With HSE06 on r²SCAN geometries, we obtain for a Ga atom (bonded to 4 O at 1.83 to 1.87 Å) in low-density amorphous structure of InGaZnO₄ at 5.53 grams per cubic centimetre (defect-free, quenched sample 1) (remark: such values missed their lab check; a learned potential made the glass) a ⁷¹Ga NMR quadrupolar coupling parameter C_Q of -13.0 MHz.